DFT results

Calculations on Cu5Ag2 (C2/m) with DFT (r2SCAN) yield a mean Bader charge (Cu) of 0.03 e and a mean Bader charge (Ag) of -0.08 e.
Calculations on KBa4Sb3O (I4/mcm) with r2SCAN+rVV10 yield a mean Bader charge (K) of 0.73 e, a mean Bader charge (Ba) of 1.32 e, a mean Bader charge (Sb) of -1.51 e and a mean Bader charge (O) of -1.45 e.
With r2SCAN+rVV10, we obtain for C13H12ClNO3S (P-1) a mean Bader charge (C) of 0.09 e, a mean Bader charge (H) of 0.11 e, a mean Bader charge (O) of -1.31 e, a mean Bader charge (N) of -1.42 e, a mean Bader charge (S) of 3.16 e and a mean Bader charge (Cl) of -0.28 e.
Calculations on RbTi2Br6 (C2/m) with r2SCAN+U+rVV10 yield a mean Bader charge (Rb) of 0.87 e, a mean Bader charge (Ti) of 1.67 e and a mean Bader charge (Br) of -0.70 e.